Q: What does DFT-LDA give for a Se-for-S substitution (SeS) (site 1 of 2) in SnS [P4/m, #83] (substitution level 1/16)?
A: The calculated gap between filled and empty levels is 0.000 eV.

Task: estimate the HSE06 hybrid DFT result for Hf<sub>4</sub>TiV<sub>2</sub>N<sub>7</sub> [R3m, #160] (remark: not the ground state; doubtful).
Answer: formation energy -1.5 eV/atom